First-principles data

Task: estimate the VASP (PBE) result for 9 µm of 3C-BN, doped to 2e15 cm⁻³.
Answer: VBR 3150 V, field for an electron ionization rate of 10⁴ cm⁻¹ 7.30 MV/cm and threshold energy for hole-initiated impact ionization 6.45 eV

Q: What does Quantum ESPRESSO (PBE) give for 20 µm of 2H-GaN, doped to 4e15 cm⁻³?
A: The VBR is 1760 V, the peak field Epk at the breakdown voltage is 1.66 MV/cm, the common logarithm of the tunnelling current at the onset of breakdown is -2.72 A/cm², the electron drift velocity under breakdown conditions is 1.21 10⁷ cm/s and the threshold energy for hole-initiated impact ionization is 2.93 eV.

Task: estimate the Quantum ESPRESSO (PBE) result for AlGaN2 (wurtzite, doping 1E+16 cm⁻³, layer thickness 7 µm).
Answer: VBR 1630 V, common logarithm of the tunnelling current at the onset of breakdown -4.87 A/cm², field for an electron ionization rate of 10⁴ cm⁻¹ 4.31 MV/cm and threshold energy for hole-initiated impact ionization 3.90 eV

Task: estimate the Quantum ESPRESSO (PBE) result for 10 µm of 3C-SiC, doped to 2e15 cm⁻³.
Answer: VBR 725 V, peak field Epk at the breakdown voltage 0.900 MV/cm and field for an electron ionization rate of 10⁴ cm⁻¹ 1.01 MV/cm

Task: estimate the PBE bands corrected to HSE06 with PBE electron-phonon scattering, in energy-diffusion and device equations result for a cubic (3C) C drift region of thickness 10 µm and dopant density 2 × 10^15 cm^-3.
Answer: VBR 2140 V

Task: estimate the VASP (PBE) result for 0.7 µm of GaP, doped to 1e15 cm⁻³.
Answer: VBR 30.4 V, electron ionization threshold energy 2.74 eV and field at which the hole impact ionization coefficient reaches 10⁴ cm⁻¹ 0.376 MV/cm

Q: What does VASP (mBJ) give for a 1 µm Al3InAs4 film with a doping density of 1 × 10^15 cm^-3?
A: The VBR is 51.1 V, the electron ionization threshold energy is 3.15 eV, the electron drift velocity under breakdown conditions is 0.511 10⁷ cm/s and the field at which the hole impact ionization coefficient reaches 10⁴ cm⁻¹ is 0.587 MV/cm.

Q: What does Quantum ESPRESSO (PBE) give for a 10 µm zinc-blende Ga3InN4 layer doped at 1×10¹⁶ cm⁻³?
A: The VBR is 104 V, the common logarithm of the tunnelling current at the onset of breakdown is -2.39 A/cm² and the threshold energy for hole-initiated impact ionization is 1.73 eV.